Formula  Symmetry  Functional  Remark  Energy of the lowest non-ferromagnetic order relative to the ferromagnetic state [meV per magnetic atom]
orthorhombic CeIrCd$_2$  #63  r2SCAN  the magnetic order is undecided  -3.8
orthorhombic Mn$_4$Fe$_3$Al  #71  r2SCAN  -  -113.3
orthorhombic Y$_{11}$Al$_{20}$MoO$_{48}$  #22  r2SCAN  the magnetic order is undecided  0.0